Computed values

When the H_{i}-N_{O} associate in baddeleyite-type HfO2 (O sublattice position coordinated by 3 Hf atoms, mean separation 2.08 Å, total spin magnetization 1 μB (charge state +3), 0 μB (charge state +2), metastable state of the +2 defect) is calculated with HISS (remark: one charge is never the lowest (negative U); it has rearranged away from the named sites; the pair isn't bound at some charges; such barriers missed their lab check, and real ones can be far lower), the activation barrier for capture of an electron at charge +3, Marcus model is 0.92 eV.